DFT results

Within HSE06, arsenic replacing oxygen (As_O) in monoclinic HfO2 (O site in a shell of 4 Hf, mean radius 2.20 Å, charge states +4 and +3 with net moments of 1 μB and 0 μB respectively) (remark: it has rearranged away from the named sites; one charge is never the lowest (negative U); an unsure charge correction; the host also self-traps holes; such values missed their lab check) is found to have a FWHM at 0 K of the luminescence from hole capture by a centre of charge +3 of 0.47 eV. Aluminum replacing silicon (Al_Si) in 4H-SiC (hexagonal Si site, spin moment 1 μB in charge state 0 and 0 μB in charge state -1) was studied in HSE06 (remark: such values missed their lab check), where its free-to-bound emission linewidth at 0 K (electron capture in charge state 0) equals 0.36 eV. Be on Si's site in diamond cubic Si (Fd-3m) (net spin 0 μB at charge 0 and 1 μB at charge -1) was studied in HSE06 (remark: the spin is unsure; depends on the cell's size; such values missed their lab check), where its free-to-bound emission linewidth at 0 K (electron capture in charge state 0) equals 0.03 eV and its FWHM at 0 K of the luminescence from hole capture by a centre of charge -1 equals 0.01 eV. Within HISS, germanium replacing nitrogen (Ge_N) in beta-Si3N4 (N site in a shell of 3 Si, mean radius 1.73 Å, charge states +2 and +1 with net moments of 1 μB and 0 μB respectively) (remark: one charge is never the lowest (negative U); such values missed their lab check) is found to have a free-to-bound emission linewidth at 0 K (electron capture in charge state +2) of 0.66 eV.